First-principles data

crystal & symmetry & case & theory & density of states within about 0.4 eV of the Fermi energy [states/eV per atom] \\
\hline
TaZrVN$_3$ & P3 & lattice fixed to that of TaNbVN$_3$ & SCAN+rVV10 & 0.311 \\